a-HfO2 with an OH site density of 6.7 sites/nm², reaction MoO2Cl2 → MoO2Cl* + Cl* at a full inhibitor layer of trimethoxy(propyl)silane (bound by Si(nPr)(OMe)3 + H* → SiC5H13O2* + CH4O; 2.5 per nm²), surface cell area 1.19 nm² by r2SCAN+rVV10 (remark: not checked against measurements; from a constrained structure, not a true saddle; one patch of a glass that a learned potential made; the top may be a constrained point on the way into the layer) → ΔE‡ relative to the separated reactants -0.26 eV, E_TS(inhibited) − E_TS(uninhibited), each at its best site 1.48 eV
bare tungsten(110), reaction [C7H5O]* + MoCl5 → Cl* + [C7H5O]MoCl4* at a full inhibitor layer of benzaldehyde (bound by benzaldehyde → C7H5O* + ½ H2; 2.0 per nm²), surface cell area 1.48 nm² by r2SCAN+rVV10 (remark: not checked against measurements) → ΔE‡ relative to the separated reactants -1.03 eV, reaction barrier from the adsorbed state 1.36 eV, reaction energy with the products still adsorbed, referenced to the separated reactants -2.45 eV
amorphous Si3N4 with 4.3 NH2 and 4.3 NH per nm², reaction [C2H3O2]* + MoCl5 → Cl* + [C2H3O2]MoCl4 at a full inhibitor layer of acetic acid (bound by AcOH + NH2* → C2H3O2* + NH3; 4.3 per nm²), 1.16 nm² cell by HSE06-D3(BJ)//r2SCAN+rVV10 (remark: not checked against measurements; an unconfirmed saddle; its edge-sharing tetrahedra may be unusually reactive; one patch of a glass that a learned potential made; the slab has a lower form) → ΔE‡ relative to the separated reactants 1.29 eV, reaction barrier from the adsorbed state 2.17 eV
AlN(0001) with every outermost Al atom capped, 75% by NH2 and 25% by NH3, reaction N-H* + Ru(PhEt)(Et-chd) → N-Ru(PhEt)(Et-chd·H)* (Ru(PhEt)(Et-chd) = (1-ethyl-1,4-cyclohexadiene)(ethylbenzene)ruthenium), surface cell area 1.00 nm² by ωB97M-V//r2SCAN+rVV10 (remark: r2SCAN+rVV10 missed its lab check on barriers; a lower path may exist; the polar slab has an unscreened field) → ΔE‡ relative to the separated reactants 2.06 eV